DFT results

Crystal & Functional & Remark & Activation barrier from the separately adsorbed reactants [eV] \\
\hline
the reaction TaHF4* + H* → TaF4* + H2* on Al-terminated Al3Ta(110) & rev-vdW-DF2 & this method missed its lab check & 0.65 \\